Calculated properties

Calculations on HgSbO2I (P21/m, No. 11) with GGA-PBEsol yield an enthalpy of formation of -0.87 eV/atom. Calculations on Cu3Au-type TiIr3 with WC yield a near-Fermi-level density of states (DOS, window half-width ≈ 0.4 eV) of 0.712 states/eV per atom. With r²SCAN+rVV10, we obtain for FeAu7 (Fm-3m, No. 225) (remark: not the ground state) a magnetization M of 0.41 μB/atom. With HSE06 hybrid DFT, we obtain for inverse Heusler Fe2CoSi (F-43m) (remark: doubtful) a mean atomic volume of 11.2 Å³ per atom. Calculations on Mo2PtNi (Pmmm, No. 47) with r2SCAN meta-GGA (remark: without LO-TO splitting) yield a highest optical phonon frequency at Γ of 261 1/cm. Calculations on Na2Ag2SeTe (P-6m2, No. 187) with HSE06 hybrid DFT yield an electron effective mass m* of 0.10 mₑ. Calculations on zinc germanium diarsenide (C2, No. 5) with SCAN yield a near-Fermi-level density of states (DOS, window half-width ≈ 0.4 eV) of 0.070 states/eV per atom. Calculations on TiTaSi2 (P2/m, No. 10) with GGA-PBEsol yield a frequency of the lowest Γ-point optical mode (negative values denote imaginary frequencies) of -66.71 1/cm.